First-principles data

At the B2GP-PLYP-D3(BJ)//ωB97X-D3(BJ) level, the As + CF3 dissociation channel of the isolated As(CF3) molecule (remark: not checked against measurements) shows a ΔE_diss(0 K) of 2.26 eV.